DFT results

When Cs2HgPbF6 in P4/mmm (2 + 2 superlattice) is calculated with GGA-PBEsol, the volume per atom is 21.1 Å3/atom. We ran SevenNet-l3i5+D3(BJ) (machine-learned potential) on In<sub>2</sub>AlGaO<sub>6</sub> in P-3m1, trigonal ((2,2) superlattice) and found that its B<sub>0</sub> is 178 GPa. When AgNbO3 in R-3c is calculated with r²SCAN, the crystal density is 6.815 g/cm³, the average distance from each atom to its closest neighbor is 2.078 angstrom, the a is 5.516 angstrom, the lattice constant c is 13.80 angstrom and the average distance from Nb to its 6 nearest neighbors is 1.993 angstrom. As measured, AgNbO3 (perovskite type) has a density of 6.782 g/cm³ (X-ray cell volume). When SnSi<sub>3</sub> in Pmn2<sub>1</sub>, orthorhombic is calculated with GGA-PBEsol, the volume per atom is 23.5 Å3/atom. We ran PET-OMat-S (machine-learned potential) on InGaAlAs<sub>3</sub> in Pm, monoclinic ((1,1) superlattice) and found that its volume per atom is 25.6 Å3/atom. When a two-dimensional crystal of CdF<sub>2</sub> is calculated with PBE+D3(BJ), the calculated lowest direct bandgap is 3.837 eV. We ran TPSS on InAlSbP in Pmm2 (remark: doubtful: it includes the strain energy of another functional's geometry) and found that its formation enthalpy is -0.18 eV atom⁻¹. We ran LDA on a two-dimensional crystal of TaSTe (bilayer, one layer rotated by 180°, S directly above S) (remark: doubtful) and found that its work function is 4.36 eV. We ran GGA-PBEsol on Cd<sub>2</sub>Sn<sub>2</sub>SSe<sub>2</sub>Te in Pmm2, orthorhombic ((4,4) superlattice) and found that its calculated bandgap is 0.00 eV. When FeSb<sub>2</sub> in Pnnm, orthorhombic is calculated with GGA-PBE, the formation enthalpy is -0.03 eV atom⁻¹. Experimentally, it has a formation enthalpy of -15.1 kJ/mol (298 K). We ran GGA-PBE on CrMoNi<sub>6</sub> in Pmm2, orthorhombic ((1,1) superlattice) and found that its crystal density is 9.011 g/cm³, its average distance from each atom to its closest neighbor is 2.492 angstrom, its a is 4.162 angstrom, its lattice parameter b is 5.026 angstrom, its lattice constant c is 4.405 angstrom and its average distance from Mo to its 12 nearest neighbors is 2.545 angstrom. We ran GGA-PBEsol on GaAlO3 in Cm and found that its formation enthalpy is -2.50 eV atom⁻¹. When Sn in P6/mmm, hexagonal is calculated with r²SCAN, the N(E) within ~0.4 eV of E<sub>F</sub> is 0.466 states/eV per atom. When AgCuNiIn in P4/mmm, tetragonal ((1,1) superlattice) is calculated with GGA-PBEsol (remark: doubtful: it includes the strain energy of another functional's geometry), the formation enthalpy is 0.02 eV atom⁻¹. We ran MEAM (force field) on Ni2MnFe in P-6m2 (1 + 1 superlattice) and found that its volume per atom is 11.6 Å3/atom. We ran WC on Pb2CGe in R3m and found that its volume per atom is 25.6 Å3/atom.